rev-vdW-DF2 run on β-Si3N4(0001) with surface densities of 6.0 nm⁻² for NH2 and 6.0 nm⁻² for NH, band of the Mo-N stretch of N bonded to Mo and Si (mixed with the twist of NH2 bonded to two Si; one mode per cell) at the reacting site before the step N-MoCl4* + NH3 → N-MoCl3(NH2)* + HCl (earlier: MoCl5 binds at N-H and loses Cl as HCl; one surface proton had also moved), 1.5 nm² supercell (remark: such values missed their lab check in r2SCAN+rVV10) finished: ν̃_harm = 1056 cm-1
HSE06 at r2SCAN's lattice run on monoclinic HfO2 [P21/c], C on O's site next to W on Hf's site, charge -2, at a 4-fold site of O, C1 symmetry, local vibrational mode: the only one (remark: its lab check passed, but had no case like this; may lie within the host's longitudinal optical band) finished: ν_harm = 865 cm-1
HSE06 at r2SCAN's lattice run on sapphire (aluminum(III) oxide), H_i center, charge +1, C1 symmetry, local vibrational mode: the 3rd highest of 3, a bend or wag of H across its bond to O finished: ν_harm = 980 cm-1
rev-vdW-DF2 run on H-passivated Si(100)-2×1 surface made up of H–Si–Si–H dimers, band of the C-H stretch of CH2 bonded to C and N (the lower in wavenumber of 2 such; one mode per cell) at the reacting site after the step Si-H* + Hf(NEtMe)4 → Si-NEtMe* + HfH(NEtMe)3, 1.2 nm² supercell (remark: the product may have lower forms) finished: ν̃_harm = 2829 cm-1
r2SCAN+rVV10 run on SiO2 (amorphous, surface OH: 4.1 nm⁻²), band of the Si-O stretch of OH bonded to Si (mixed with the motion of the slab's own bonds; symmetric Si-O stretch of OH bonded to Si; 4 modes per cell) at the reacting site before the step O-H* + HfCl4 → O-HfCl3* + HCl, 1.5 nm² supercell (remark: such values missed their lab check in r2SCAN+rVV10; one small patch, and a learned potential made the glass) finished: intensity-weighted centroid of the harmonic frequencies = 958 cm-1, harmonic frequency of the deuterated isotopologue (D replacing H) = 944 cm-1
ωB97X-D3(BJ) run on gaseous Bi(SH), name: (sulfanyl)bismuth finished: harmonic frequency ω_1 (of 3 modes, lowest first) = 346 cm-1, harmonic frequency ω_2 (of 3 modes, lowest first) = 650 cm-1, harmonic frequency ω_3 (of 3 modes, lowest first) = 2747 cm-1
HSE06 at r2SCAN's lattice run on 2H-aluminium nitride, nearest-neighbor O_N–H_i pair, charge 0, Cs symmetry, local vibrational mode: the highest of 3 finished: ν_harm = 1927 cm-1
HSE06 at r2SCAN's lattice run on 4H-carborundum, nearest-neighbor B_C–F_C pair, 4H polytype, charge +2, Cs symmetry, local vibrational mode: the 2nd highest of 2, in a phonon gap (remark: its lab check passed, but had no case like this) finished: ν_harm = 716 cm-1
ωB97X-D3(BJ) run on gaseous S(O)H⁺, singlet, cation of: hydridooxosulfur finished: harmonic frequency ω_1 (of 3 modes, lowest first) = 1119 cm-1, harmonic frequency ω_2 (of 3 modes, lowest first) = 1340 cm-1, harmonic frequency ω_3 (of 3 modes, lowest first) = 2460 cm-1
r2SCAN meta-GGA run on wurtzite gallium mononitride, nearest-neighbor N_i–N_i pair, charge +2, Cs symmetry, local vibrational mode: the 3rd highest of 8 found about its light atoms, mainly a stretch of N-N (remark: the defect has a further local mode, which wasn't calculated) finished: ν_harm = 1129 cm-1, harmonic frequency with ¹⁵N substituted for ¹⁴N at both N atoms of the defect = 1109 cm-1, harmonic vibrational wavenumber after ¹⁴N → ¹⁵N isotopic substitution of one N atom 1.36 Å from the defect's N = 1115 cm-1
DFT (PBEsol) run on clean Si0.75Ge0.25(001)-2×1, band of the Si-Ge stretch of GeH3 bonded to Si (mixed with the motion of the slab's own bonds; one mode per cell) at the reacting site after the step GeH4(g) → GeH3* + H* (at the two atoms of one dimer (bare Si and bare Si)), 2.4 nm² supercell (remark: the product may have lower forms) finished: ν̃_harm = 408 cm-1
r2SCAN+rVV10 run on otherwise H-covered Ge(110), band of the Ge-H stretch of GeH bonded to two Ge (one mode per cell) at the reacting site after the step GeH3* → GeH* + H2(g) (at two bonded surface atoms (Ge-GeH3 and Ge-H)), 1.4 nm² cell (remark: the product may have lower forms) finished: ν̃_harm = 1912 cm-1, ν_anh (Morse estimate) = 1834 cm-1, harmonic frequency of the deuterated isotopologue (D replacing H) = 1361 cm-1
ωB97X-D3(BJ) run on gaseous CBr2⁻, doublet, anion of: dibromomethylene finished: harmonic frequency ω_1 (of 3 modes, lowest first) = 154 cm-1, harmonic frequency ω_2 (of 3 modes, lowest first) = 449 cm-1, harmonic frequency ω_3 (of 3 modes, lowest first) = 496 cm-1
ωB97X-D3(BJ) run on gaseous GeHBr, name: bromogermylene finished: harmonic frequency ω_1 (of 3 modes, lowest first) = 306 cm-1, harmonic frequency ω_2 (of 3 modes, lowest first) = 728 cm-1, harmonic frequency ω_3 (of 3 modes, lowest first) = 1960 cm-1
r2SCAN+rVV10 run on hydroxylated rutile SnO2(110), with 4.7 terminal OH and 4.7 bridging OH per nm², band of the bend of OH bonded to two Sn (the lower in wavenumber of 2 such; 6 modes per cell), 1.3 nm² supercell (remark: such values missed their lab check in r2SCAN+rVV10) finished: intensity-weighted centroid of the harmonic frequencies = 1037 cm-1, harmonic frequency of the deuterated isotopologue (D replacing H) = 758 cm-1
ωB97X-D3(BJ) run on gaseous ReCl3⁺, quartet, cation of: rhenium trichloride finished: harmonic frequency ω_1 (of 6 modes, lowest first) = 70 cm-1, harmonic frequency ω_2 (of 6 modes, lowest first) = 116 cm-1, harmonic frequency ω_3 (of 6 modes, lowest first) = 117 cm-1, harmonic frequency ω_4 (of 6 modes, lowest first) = 473 cm-1, harmonic frequency ω_5 (of 6 modes, lowest first) = 500 cm-1, harmonic frequency ω_6 (of 6 modes, lowest first) = 500 cm-1